Relaxed structures from a DFT study of a neutral S atom on N's site in clean GaN(000-1)-2×2 with Ga adatoms

They can include metastable forms and reference structures, such as a clean host or a free molecule. Learned potentials proposed many of the starting structures, and made any amorphous part.

A slab (Ga63H18N62S, net moment 1 μB), relaxed in r2SCAN+rVV10 with the first 45 atoms held:
144
Lattice="11.0051 0 0 -5.5026 9.5307 0 0 0 27.5" pbc="T T F"
H 3.243 0.852 6
H 8.646 2.382 6
H -0.883 3.12 6
H -2.26 4.028 6
H 3.143 5.559 6
H 4.619 6.297 6
H 3.243 7.205 6
H -2.359 8.736 6
H -0.883 9.474 6
N 3.668 0 6.337
N -1.834 3.177 6.337
N 3.668 6.354 6.337
H 9.171 0 6.707
H 0.917 1.588 6.707
H 6.42 1.588 6.707
H 3.668 3.177 6.707
H 0.917 4.765 6.707
H 6.42 4.765 6.707
H -1.834 6.354 6.707
H -4.585 7.942 6.707
H 0.917 7.942 6.707
Ga 3.668 0 8.277
Ga 9.171 0 8.277
Ga 0.917 1.588 8.277
Ga 6.42 1.588 8.277
Ga -1.834 3.177 8.277
Ga 3.668 3.177 8.277
Ga 0.917 4.765 8.277
Ga 6.42 4.765 8.277
Ga -1.834 6.354 8.277
Ga 3.668 6.354 8.277
Ga -4.585 7.942 8.277
Ga 0.917 7.942 8.277
N 1.834 0 8.915
N 7.337 0 8.915
N -0.917 1.588 8.915
N 4.586 1.588 8.915
N 1.834 3.177 8.915
N 7.337 3.177 8.915
N -0.917 4.765 8.915
N 4.585 4.765 8.915
N -3.668 6.354 8.915
N 1.834 6.354 8.915
N -0.917 7.942 8.915
N 4.585 7.942 8.915
Ga 7.335 0.003 10.848
Ga 1.834 3.177 10.848
Ga -3.665 6.354 10.848
Ga 1.839 0.002 10.861
Ga -0.918 1.593 10.861
Ga 4.583 1.588 10.868
Ga 7.341 3.175 10.861
Ga -0.916 4.763 10.868
Ga 4.581 4.766 10.861
Ga 1.837 6.35 10.861
Ga -0.921 7.945 10.861
Ga 4.583 7.939 10.867
N 3.668 -0.001 11.515
N 9.17 0.005 11.498
N 0.918 1.59 11.504
N 6.419 1.591 11.509
N -1.835 3.176 11.515
N 3.664 3.179 11.513
N 0.921 4.762 11.513
N 6.418 4.764 11.493
N 3.666 6.349 11.514
N -1.832 6.355 11.509
N -4.581 7.944 11.498
N 0.917 7.94 11.493
Ga 9.165 0.009 13.439
Ga 0.92 1.594 13.445
Ga 6.419 4.761 13.428
Ga -4.575 7.941 13.439
Ga 0.914 7.94 13.428
Ga 3.668 0.001 13.46
Ga 6.42 1.593 13.456
Ga -1.833 3.177 13.46
Ga 3.657 3.181 13.46
Ga 0.926 4.758 13.46
Ga 3.662 6.343 13.461
Ga -1.83 6.356 13.456
N 4.587 7.945 14.034
N 1.828 0.009 14.101
N -0.906 1.587 14.101
N 4.58 1.597 14.081
N 1.828 3.166 14.148
N 7.335 3.189 14.101
N -0.907 4.765 14.081
N 4.599 4.756 14.106
N 7.332 6.341 14.089
N 1.82 6.361 14.106
N -0.906 7.946 14.101
N 1.825 9.52 14.089
Ga 4.589 7.949 15.95
Ga 1.825 0.008 16.047
Ga -0.906 1.585 16.047
Ga 4.571 1.612 16.013
Ga -0.89 4.765 16.013
Ga 7.328 6.322 16.036
Ga 1.811 9.507 16.036
Ga 1.826 3.162 16.119
Ga 7.335 3.205 16.052
Ga 4.615 4.749 16.057
Ga 1.805 6.371 16.057
Ga -0.892 7.954 16.052
N 3.666 0.011 16.624
N 6.421 1.594 16.604
N -1.824 3.18 16.624
N -1.83 6.358 16.604
N 3.67 6.357 16.551
N 6.416 7.929 16.6
N 3.659 9.52 16.6
N 3.665 3.191 16.716
N 0.931 4.769 16.716
N 0.901 1.56 16.85
N 6.429 4.764 16.84
N 0.912 7.95 16.84
Ga 3.725 6.451 18.435
Ga 3.726 0.131 18.546
Ga 6.313 1.598 18.517
Ga -1.749 3.292 18.546
Ga -1.773 6.266 18.517
Ga 6.297 7.885 18.52
Ga 3.68 9.396 18.52
Ga 3.818 3.166 18.678
Ga 0.833 4.89 18.678
Ga 0.795 1.377 18.863
Ga 6.445 4.78 18.933
Ga 0.917 7.972 18.933
N 4.617 1.596 19.237
N -0.926 4.797 19.237
N 4.574 7.923 19.193
N 7.381 0.111 19.299
N 9.915 1.554 19.279
N 7.41 3.083 19.295
N 4.52 4.861 19.314
N 1.95 6.346 19.314
N -3.594 6.447 19.299
N -1.035 7.959 19.295
N -3.612 9.364 19.278
S 1.829 3.168 19.877
Ga 8.23 1.588 20.238
Ga -2.74 7.921 20.238
Ga 3.122 5.407 20.683

A slab (Ga63H18N62S, net moment 1 μB), relaxed in r2SCAN+rVV10 with the first 45 atoms held:
144
Lattice="11.0051 0 0 -5.5026 9.5307 0 0 0 27.5" pbc="T T F"
H 3.243 0.852 6
H 8.646 2.382 6
H -0.883 3.12 6
H -2.26 4.028 6
H 3.143 5.559 6
H 4.619 6.297 6
H 3.243 7.205 6
H -2.359 8.736 6
H -0.883 9.474 6
N 3.668 0 6.337
N -1.834 3.177 6.337
N 3.668 6.354 6.337
H 9.171 0 6.707
H 0.917 1.588 6.707
H 6.42 1.588 6.707
H 3.668 3.177 6.707
H 0.917 4.765 6.707
H 6.42 4.765 6.707
H -1.834 6.354 6.707
H -4.585 7.942 6.707
H 0.917 7.942 6.707
Ga 3.668 0 8.277
Ga 9.171 0 8.277
Ga 0.917 1.588 8.277
Ga 6.42 1.588 8.277
Ga -1.834 3.177 8.277
Ga 3.668 3.177 8.277
Ga 0.917 4.765 8.277
Ga 6.42 4.765 8.277
Ga -1.834 6.354 8.277
Ga 3.668 6.354 8.277
Ga -4.585 7.942 8.277
Ga 0.917 7.942 8.277
N 1.834 0 8.915
N 7.337 0 8.915
N -0.917 1.588 8.915
N 4.586 1.588 8.915
N 1.834 3.177 8.915
N 7.337 3.177 8.915
N -0.917 4.765 8.915
N 4.585 4.765 8.915
N -3.668 6.354 8.915
N 1.834 6.354 8.915
N -0.917 7.942 8.915
N 4.585 7.942 8.915
Ga 7.338 0.001 10.848
Ga 1.835 3.179 10.849
Ga -3.668 6.355 10.849
Ga 4.584 1.587 10.866
Ga 10.085 1.591 10.861
Ga 7.34 3.176 10.86
Ga -0.917 4.763 10.869
Ga 4.582 4.768 10.861
Ga 1.838 6.352 10.862
Ga -0.92 7.944 10.86
Ga 4.584 7.939 10.869
Ga -3.666 9.529 10.86
N 9.17 0.003 11.507
N 0.917 1.588 11.497
N 6.421 1.589 11.506
N 3.668 3.18 11.508
N 9.169 3.174 11.512
N 0.921 4.766 11.51
N 6.418 4.764 11.497
N -1.834 6.357 11.507
N 3.667 6.35 11.516
N -4.583 7.944 11.507
N 0.917 7.941 11.497
N -1.835 9.529 11.511
Ga 0.919 1.591 13.435
Ga 6.426 1.589 13.448
Ga 6.416 4.765 13.435
Ga 0.918 7.94 13.434
Ga 9.17 0.005 13.452
Ga 3.663 3.186 13.452
Ga 9.17 3.172 13.457
Ga 0.925 4.767 13.458
Ga 3.663 6.347 13.463
Ga -1.838 6.357 13.452
Ga -4.581 7.941 13.452
Ga -1.837 9.525 13.453
N 1.831 0.01 14.104
N -0.903 1.588 14.1
N 4.585 1.59 14.064
N 1.831 3.166 14.112
N 7.329 3.184 14.104
N -0.917 4.766 14.062
N 4.597 4.762 14.113
N 7.33 6.342 14.099
N 1.826 6.367 14.11
N -0.906 7.945 14.104
N 4.586 7.942 14.062
N 1.826 9.523 14.103
Ga 4.578 1.602 15.979
Ga -0.904 4.765 15.991
Ga 4.579 7.932 15.991
Ga 1.805 0.025 16.051
Ga -0.889 1.585 16.053
Ga 1.811 3.156 16.069
Ga 7.329 3.214 16.051
Ga 4.615 4.775 16.07
Ga 7.325 6.328 16.052
Ga 1.824 6.371 16.072
Ga -0.879 7.935 16.052
Ga 1.822 9.495 16.051
N 3.675 0.015 16.626
N 9.169 0 16.615
N 6.403 1.59 16.626
N -1.832 3.174 16.616
N 0.916 4.766 16.635
N -1.833 6.356 16.615
N 3.668 6.355 16.635
N -4.584 7.939 16.616
N 3.675 3.165 16.651
N 0.916 1.581 16.845
N 6.427 4.763 16.845
N 0.913 7.95 16.849
Ga 6.442 1.59 18.507
Ga -1.744 3.286 18.538
Ga -1.775 6.225 18.536
Ga 6.28 7.919 18.537
Ga 3.749 9.416 18.536
Ga -1.847 9.513 18.506
Ga 3.615 3.268 18.556
Ga 0.834 4.781 18.59
Ga 3.696 6.434 18.59
Ga 0.934 1.616 18.946
Ga 6.387 4.766 18.946
Ga 0.934 7.91 18.949
N -0.907 4.765 19.231
N 4.58 7.934 19.231
N 7.428 0.098 19.308
N 9.988 1.583 19.299
N 7.434 3.079 19.306
N 1.86 3.296 19.325
N 4.469 4.803 19.324
N 1.887 6.261 19.319
N -3.613 6.438 19.299
N -1.047 7.913 19.307
N -3.632 9.398 19.307
S 4.582 1.594 19.769
Ga 8.31 1.587 20.267
Ga -2.778 7.894 20.265
Ga 2.712 4.835 20.574

A slab (Ga63H18N62S, net moment 1 μB), relaxed in r2SCAN+rVV10 with the first 45 atoms held:
144
Lattice="11.0051 0 0 -5.5026 9.5307 0 0 0 27.5" pbc="T T F"
H 3.243 0.852 6
H 8.646 2.382 6
H -0.883 3.12 6
H -2.26 4.028 6
H 3.143 5.559 6
H 4.619 6.297 6
H 3.243 7.205 6
H -2.359 8.736 6
H -0.883 9.474 6
N 3.668 0 6.337
N -1.834 3.177 6.337
N 3.668 6.354 6.337
H 9.171 0 6.707
H 0.917 1.588 6.707
H 6.42 1.588 6.707
H 3.668 3.177 6.707
H 0.917 4.765 6.707
H 6.42 4.765 6.707
H -1.834 6.354 6.707
H -4.585 7.942 6.707
H 0.917 7.942 6.707
Ga 3.668 0 8.277
Ga 9.171 0 8.277
Ga 0.917 1.588 8.277
Ga 6.42 1.588 8.277
Ga -1.834 3.177 8.277
Ga 3.668 3.177 8.277
Ga 0.917 4.765 8.277
Ga 6.42 4.765 8.277
Ga -1.834 6.354 8.277
Ga 3.668 6.354 8.277
Ga -4.585 7.942 8.277
Ga 0.917 7.942 8.277
N 1.834 0 8.915
N 7.337 0 8.915
N -0.917 1.588 8.915
N 4.586 1.588 8.915
N 1.834 3.177 8.915
N 7.337 3.177 8.915
N -0.917 4.765 8.915
N 4.585 4.765 8.915
N -3.668 6.354 8.915
N 1.834 6.354 8.915
N -0.917 7.942 8.915
N 4.585 7.942 8.915
Ga 7.333 0.002 10.849
Ga -3.665 6.351 10.849
Ga 1.837 -0.001 10.863
Ga -0.919 1.591 10.863
Ga 4.589 1.587 10.864
Ga 1.835 3.178 10.852
Ga 7.336 3.175 10.861
Ga -0.92 4.767 10.864
Ga 4.584 4.772 10.862
Ga 1.841 6.355 10.862
Ga -0.918 7.941 10.861
Ga 4.581 7.935 10.864
N 0.917 1.588 11.511
N 6.422 1.589 11.515
N 3.672 3.18 11.501
N 9.167 3.179 11.504
N 0.918 4.77 11.501
N 6.419 4.765 11.501
N -1.835 6.356 11.516
N 3.667 6.351 11.524
N 0.917 7.941 11.501
N 6.42 7.939 11.499
N -1.831 9.528 11.504
N 3.666 9.529 11.499
Ga 3.688 3.187 13.442
Ga 9.154 3.192 13.442
Ga 0.916 4.788 13.442
Ga 6.417 4.765 13.442
Ga 0.919 7.94 13.442
Ga 6.415 7.92 13.436
Ga -1.813 9.524 13.442
Ga 3.651 9.515 13.436
Ga 0.918 1.591 13.453
Ga 6.424 1.589 13.467
Ga 3.665 6.348 13.479
Ga -1.836 6.357 13.467
N 4.579 1.589 14.08
N 10.075 1.588 14.067
N 1.84 3.187 14.075
N 7.328 3.189 14.115
N -0.913 4.76 14.08
N 4.601 4.766 14.123
N 7.332 6.34 14.113
N 1.827 6.368 14.123
N -0.903 7.941 14.115
N 4.589 7.948 14.08
N -3.663 9.519 14.067
N 1.825 9.52 14.113
Ga 4.568 1.6 16.021
Ga 9.876 1.586 15.968
Ga 1.944 3.367 15.983
Ga -0.898 4.756 16.021
Ga 4.585 7.941 16.021
Ga -3.565 9.346 15.968
Ga 7.289 3.215 16.079
Ga 4.635 4.789 16.098
Ga 7.332 6.29 16.078
Ga 1.83 6.409 16.098
Ga -0.86 7.92 16.079
Ga 1.782 9.495 16.078
N 6.407 1.591 16.628
N -1.826 6.344 16.628
N 3.675 6.365 16.645
N 3.699 3.204 16.672
N 9.133 3.19 16.653
N 0.925 4.806 16.672
N 6.428 7.898 16.654
N -1.804 9.505 16.653
N 3.626 9.515 16.654
N 6.426 4.765 16.873
N 0.914 7.948 16.873
S 0.913 1.582 16.988
Ga 3.71 0.107 18.596
Ga 6.281 1.595 18.552
Ga -1.762 3.266 18.596
Ga -1.759 6.237 18.553
Ga 3.706 6.42 18.603
Ga 6.308 7.949 18.597
Ga 3.73 9.437 18.597
Ga 3.686 3.13 18.655
Ga 0.868 4.757 18.655
Ga 6.386 4.767 18.991
Ga 0.936 7.914 18.991
N 4.568 1.602 19.228
N -0.897 4.757 19.228
N 4.584 7.94 19.227
N 7.382 0.112 19.329
N 7.391 3.072 19.328
N 4.47 4.779 19.346
N 1.904 6.261 19.346
N -3.594 6.449 19.329
N -1.035 7.937 19.328
Ga 0.937 1.623 19.502
N 9.96 1.585 19.469
N 1.904 3.297 19.49
N -3.607 9.418 19.469
Ga 8.191 1.59 20.302
Ga -2.718 7.888 20.302
Ga 2.799 4.846 20.616

A slab (Ga63H18N62S, net moment 1 μB), relaxed in r2SCAN+rVV10 with the first 45 atoms held:
144
Lattice="11.0051 0 0 -5.5026 9.5307 0 0 0 27.5" pbc="T T F"
H 3.243 0.852 6
H 8.646 2.382 6
H -0.883 3.12 6
H -2.26 4.028 6
H 3.143 5.559 6
H 4.619 6.297 6
H 3.243 7.205 6
H -2.359 8.736 6
H -0.883 9.474 6
N 3.668 0 6.337
N -1.834 3.177 6.337
N 3.668 6.354 6.337
H 9.171 0 6.707
H 0.917 1.588 6.707
H 6.42 1.588 6.707
H 3.668 3.177 6.707
H 0.917 4.765 6.707
H 6.42 4.765 6.707
H -1.834 6.354 6.707
H -4.585 7.942 6.707
H 0.917 7.942 6.707
Ga 3.668 0 8.277
Ga 9.171 0 8.277
Ga 0.917 1.588 8.277
Ga 6.42 1.588 8.277
Ga -1.834 3.177 8.277
Ga 3.668 3.177 8.277
Ga 0.917 4.765 8.277
Ga 6.42 4.765 8.277
Ga -1.834 6.354 8.277
Ga 3.668 6.354 8.277
Ga -4.585 7.942 8.277
Ga 0.917 7.942 8.277
N 1.834 0 8.915
N 7.337 0 8.915
N -0.917 1.588 8.915
N 4.586 1.588 8.915
N 1.834 3.177 8.915
N 7.337 3.177 8.915
N -0.917 4.765 8.915
N 4.585 4.765 8.915
N -3.668 6.354 8.915
N 1.834 6.354 8.915
N -0.917 7.942 8.915
N 4.585 7.942 8.915
Ga -3.666 6.358 10.848
Ga 1.836 9.529 10.848
Ga 4.583 1.588 10.871
Ga 10.082 1.591 10.86
Ga 1.836 3.179 10.852
Ga 7.344 3.176 10.857
Ga -0.92 4.763 10.868
Ga 4.581 4.767 10.864
Ga 1.836 6.354 10.859
Ga -0.918 7.942 10.86
Ga 4.585 7.941 10.868
Ga -3.668 9.526 10.857
N 9.17 0.002 11.509
N 0.915 1.585 11.491
N 6.426 1.589 11.499
N 3.667 3.181 11.527
N 9.17 3.175 11.518
N 0.918 4.769 11.505
N 6.422 4.765 11.491
N -1.834 6.356 11.509
N 3.665 6.354 11.511
N -4.583 7.943 11.512
N 0.917 7.941 11.502
N -1.838 9.525 11.505
Ga 0.906 1.575 13.424
Ga 6.445 1.587 13.437
Ga 0.913 4.78 13.447
Ga 6.437 4.768 13.424
Ga 0.919 7.939 13.444
Ga -1.846 9.508 13.442
Ga 9.168 0.003 13.456
Ga 3.663 3.186 13.479
Ga 9.168 3.173 13.467
Ga -1.835 6.358 13.456
Ga 3.658 6.364 13.453
Ga -4.58 7.943 13.462
N 4.596 1.571 14.037
N 1.83 0.014 14.111
N -0.91 1.586 14.11
N 1.804 3.165 14.091
N 7.326 3.187 14.111
N -0.92 4.766 14.076
N 4.611 4.785 14.092
N 7.335 6.347 14.109
N 1.829 6.361 14.12
N -0.904 7.94 14.112
N 4.586 7.945 14.076
N 1.829 9.519 14.111
Ga 4.697 1.396 15.924
Ga 1.575 3.141 16.012
Ga -0.941 4.774 16.013
Ga 4.746 4.971 16.014
Ga 4.59 7.968 16.013
Ga 1.817 0.032 16.074
Ga 10.074 1.573 16.073
Ga 7.318 3.208 16.074
Ga -3.648 6.358 16.072
Ga 1.829 6.363 16.09
Ga -0.875 7.908 16.074
Ga 1.843 9.477 16.073
N 6.452 1.564 16.643
N 9.161 3.175 16.631
N -1.828 6.355 16.644
N -4.579 7.95 16.631
N -1.83 9.491 16.643
N 3.664 9.525 16.644
N 0.877 4.78 16.663
N 3.675 6.396 16.663
S 3.666 3.181 16.798
N 0.865 1.563 16.866
N 6.468 4.798 16.866
N 0.921 7.937 16.855
Ga 3.727 0.107 18.569
Ga 6.298 1.592 18.569
Ga -1.772 3.28 18.561
Ga 0.859 4.739 18.632
Ga -1.756 6.239 18.572
Ga 3.721 6.391 18.632
Ga 6.299 7.939 18.561
Ga 3.729 9.405 18.572
Ga 0.911 1.615 19.039
Ga 6.4 4.784 19.039
Ga 0.923 7.932 18.967
Ga 3.723 3.083 19.157
N -0.899 4.752 19.236
N 4.588 7.92 19.236
N 7.399 0.101 19.317
N 9.956 1.577 19.328
N 7.392 3.077 19.322
N 1.883 6.269 19.322
N -3.592 6.463 19.329
N -1.035 7.939 19.317
N -3.61 9.433 19.322
N 4.631 1.51 19.368
N 1.848 3.277 19.497
N 4.492 4.804 19.497
Ga 8.247 1.584 20.262
Ga -2.744 7.946 20.262
Ga 2.619 4.993 20.69

A slab (Ga63H18N62S, net moment 1 μB), relaxed in r2SCAN+rVV10 with the first 45 atoms held:
144
Lattice="11.0051 0 0 -5.5026 9.5307 0 0 0 27.5" pbc="T T F"
H 3.243 0.852 6
H 8.646 2.382 6
H -0.883 3.12 6
H -2.26 4.028 6
H 3.143 5.559 6
H 4.619 6.297 6
H 3.243 7.205 6
H -2.359 8.736 6
H -0.883 9.474 6
N 3.668 0 6.337
N -1.834 3.177 6.337
N 3.668 6.354 6.337
H 9.171 0 6.707
H 0.917 1.588 6.707
H 6.42 1.588 6.707
H 3.668 3.177 6.707
H 0.917 4.765 6.707
H 6.42 4.765 6.707
H -1.834 6.354 6.707
H -4.585 7.942 6.707
H 0.917 7.942 6.707
Ga 3.668 0 8.277
Ga 9.171 0 8.277
Ga 0.917 1.588 8.277
Ga 6.42 1.588 8.277
Ga -1.834 3.177 8.277
Ga 3.668 3.177 8.277
Ga 0.917 4.765 8.277
Ga 6.42 4.765 8.277
Ga -1.834 6.354 8.277
Ga 3.668 6.354 8.277
Ga -4.585 7.942 8.277
Ga 0.917 7.942 8.277
N 1.834 0 8.915
N 7.337 0 8.915
N -0.917 1.588 8.915
N 4.586 1.588 8.915
N 1.834 3.177 8.915
N 7.337 3.177 8.915
N -0.917 4.765 8.915
N 4.585 4.765 8.915
N -3.668 6.354 8.915
N 1.834 6.354 8.915
N -0.917 7.942 8.915
N 4.585 7.942 8.915
Ga 7.337 0.002 10.853
Ga 4.598 1.57 10.86
Ga 10.063 1.587 10.852
Ga 1.835 3.178 10.864
Ga 7.34 3.176 10.868
Ga -0.939 4.767 10.86
Ga 4.596 4.785 10.853
Ga -3.667 6.355 10.853
Ga 1.846 6.372 10.853
Ga -0.92 7.945 10.868
Ga 4.583 7.938 10.876
Ga -3.657 9.509 10.852
N 3.666 0 11.522
N 0.904 1.566 11.467
N 6.428 1.589 11.519
N -1.832 3.175 11.522
N 3.693 3.18 11.482
N 0.908 4.788 11.482
N 6.424 4.765 11.508
N 3.665 6.348 11.527
N -1.838 6.361 11.519
N 0.914 7.946 11.508
N 6.419 7.938 11.519
N 3.664 9.528 11.519
Ga 0.789 1.367 13.365
Ga 3.92 3.187 13.388
Ga 0.8 4.989 13.388
Ga 3.664 0 13.478
Ga 6.467 1.579 13.48
Ga -1.832 3.173 13.478
Ga 6.461 4.775 13.459
Ga 3.662 6.343 13.488
Ga -1.866 6.39 13.48
Ga 6.412 7.899 13.478
Ga 0.905 7.983 13.459
Ga 3.634 9.503 13.478
N 4.63 1.569 14.088
N 10.058 1.558 14.123
N 7.344 3.187 14.123
N -0.956 4.794 14.088
N 4.645 4.785 14.134
N 7.332 6.343 14.133
N 1.822 6.415 14.134
N 4.58 7.932 14.087
N -0.911 7.954 14.123
N -3.679 9.49 14.123
N 1.827 9.522 14.133
S 1.827 3.164 14.209
Ga 4.583 1.603 16.042
Ga -0.903 4.771 16.042
Ga 4.578 7.929 16.037
Ga 1.812 0.016 16.105
Ga -0.892 1.578 16.105
Ga 7.33 3.205 16.099
Ga 4.617 4.762 16.128
Ga 7.325 6.327 16.104
Ga 1.816 6.379 16.128
Ga -0.889 7.951 16.099
Ga 1.817 9.507 16.104
Ga 1.823 3.157 16.549
N 3.662 0.011 16.644
N 6.422 1.593 16.643
N -1.821 3.177 16.644
N -1.831 6.358 16.643
N 6.416 7.936 16.646
N 3.665 9.525 16.646
N 3.713 3.175 16.738
N 0.894 4.803 16.738
N 3.664 6.347 16.656
N 0.885 1.533 16.947
N 6.433 4.765 16.875
N 0.91 7.953 16.874
Ga 3.724 0.113 18.585
Ga 6.298 1.59 18.573
Ga -1.764 3.281 18.585
Ga -1.772 6.249 18.573
Ga 3.702 6.413 18.625
Ga 6.294 7.936 18.581
Ga 3.726 9.419 18.581
Ga 3.756 3.116 18.719
Ga 0.821 4.811 18.719
Ga 6.403 4.771 19.013
Ga 0.931 7.93 19.012
Ga 0.915 1.585 19.077
N 4.578 7.93 19.238
N 7.395 0.107 19.333
N 4.599 1.572 19.285
N 7.398 3.074 19.33
N 1.888 3.27 19.312
N -0.938 4.769 19.285
N -3.604 6.458 19.333
N -1.036 7.944 19.33
N 9.958 1.582 19.361
N 4.485 4.784 19.382
N 1.901 6.276 19.382
N -3.609 9.415 19.361
Ga 8.24 1.589 20.279
Ga -2.744 7.931 20.279
Ga 2.78 4.815 20.6

A slab (Ga63H18N62S, net moment 1 μB), relaxed in r2SCAN+rVV10 with the first 45 atoms held:
144
Lattice="11.0051 0 0 -5.5026 9.5307 0 0 0 27.5" pbc="T T F"
H 3.243 0.852 6
H 8.646 2.382 6
H -0.883 3.12 6
H -2.26 4.028 6
H 3.143 5.559 6
H 4.619 6.297 6
H 3.243 7.205 6
H -2.359 8.736 6
H -0.883 9.474 6
N 3.668 0 6.337
N -1.834 3.177 6.337
N 3.668 6.354 6.337
H 9.171 0 6.707
H 0.917 1.588 6.707
H 6.42 1.588 6.707
H 3.668 3.177 6.707
H 0.917 4.765 6.707
H 6.42 4.765 6.707
H -1.834 6.354 6.707
H -4.585 7.942 6.707
H 0.917 7.942 6.707
Ga 3.668 0 8.277
Ga 9.171 0 8.277
Ga 0.917 1.588 8.277
Ga 6.42 1.588 8.277
Ga -1.834 3.177 8.277
Ga 3.668 3.177 8.277
Ga 0.917 4.765 8.277
Ga 6.42 4.765 8.277
Ga -1.834 6.354 8.277
Ga 3.668 6.354 8.277
Ga -4.585 7.942 8.277
Ga 0.917 7.942 8.277
N 1.834 0 8.915
N 7.337 0 8.915
N -0.917 1.588 8.915
N 4.586 1.588 8.915
N 1.834 3.177 8.915
N 7.337 3.177 8.915
N -0.917 4.765 8.915
N 4.585 4.765 8.915
N -3.668 6.354 8.915
N 1.834 6.354 8.915
N -0.917 7.942 8.915
N 4.585 7.942 8.915
Ga 1.817 3.183 10.843
Ga 1.847 9.518 10.842
Ga -0.919 1.591 10.866
Ga 4.584 1.587 10.886
Ga 7.353 3.19 10.854
Ga -0.917 4.763 10.87
Ga 4.588 4.786 10.855
Ga -3.668 6.354 10.853
Ga 1.837 6.353 10.866
Ga -0.914 7.927 10.854
Ga 4.584 7.939 10.87
Ga -3.684 9.526 10.854
N 9.177 0.002 11.516
N 0.919 1.588 11.503
N 6.445 1.59 11.487
N -1.829 3.175 11.522
N 3.656 3.2 11.49
N 0.916 4.772 11.519
N 6.418 4.762 11.503
N -1.838 6.35 11.516
N 3.663 6.357 11.524
N 0.915 7.943 11.503
N 6.418 7.937 11.516
N -1.847 9.508 11.493
Ga 0.92 1.59 13.449
Ga 6.668 1.588 13.398
Ga 3.543 3.394 13.404
Ga 6.416 4.763 13.449
Ga 0.917 7.942 13.45
Ga -1.959 9.315 13.404
Ga -1.793 3.182 13.478
Ga 0.894 4.799 13.478
Ga -1.85 6.315 13.473
Ga 3.65 6.39 13.483
Ga 6.394 7.909 13.473
Ga 3.71 9.525 13.473
N -0.894 1.587 14.124
N 1.781 3.195 14.12
N 7.379 3.212 14.116
N -0.917 4.766 14.099
N 4.596 4.819 14.122
N 7.326 6.334 14.123
N 1.822 6.374 14.132
N -0.907 7.888 14.117
N 4.586 7.942 14.099
N -3.721 9.511 14.116
N 1.876 9.495 14.115
S 4.586 1.589 14.208
Ga -0.906 4.766 16.043
Ga 4.579 7.933 16.043
Ga 1.807 0.013 16.091
Ga -0.882 1.585 16.099
Ga 1.809 3.169 16.105
Ga 7.338 3.206 16.091
Ga 4.604 4.782 16.106
Ga 7.321 6.322 16.098
Ga 1.82 6.377 16.118
Ga -0.892 7.932 16.092
Ga 1.83 9.503 16.091
Ga 4.575 1.606 16.575
N 9.177 -0.001 16.652
N 6.498 1.59 16.691
N -1.823 3.176 16.652
N 3.623 3.255 16.703
N 0.91 4.773 16.669
N -1.837 6.348 16.652
N 3.664 6.364 16.669
N 6.415 7.932 16.652
N -1.876 9.463 16.69
N 0.925 1.582 16.87
N 6.421 4.755 16.869
N 0.909 7.957 16.875
Ga 3.676 0.017 18.624
Ga 6.4 1.59 18.624
Ga -1.759 3.282 18.582
Ga 0.846 4.764 18.634
Ga -1.768 6.239 18.582
Ga 3.704 6.414 18.634
Ga 6.29 7.929 18.582
Ga 3.734 9.416 18.581
Ga 3.649 3.21 18.668
N 4.575 1.605 18.88
Ga 0.939 1.613 19.016
Ga 6.386 4.758 19.016
Ga 0.934 7.913 19.019
N 9.985 1.581 19.336
N -0.904 4.764 19.255
N -3.611 6.439 19.336
N 4.579 7.93 19.254
N 7.413 0.098 19.396
N 7.423 3.077 19.394
N 1.871 3.283 19.404
N 4.475 4.786 19.403
N 1.89 6.256 19.355
N -1.041 7.924 19.396
N -3.625 9.405 19.394
Ga 8.318 1.586 20.326
Ga -2.782 7.885 20.325
Ga 2.713 4.83 20.622
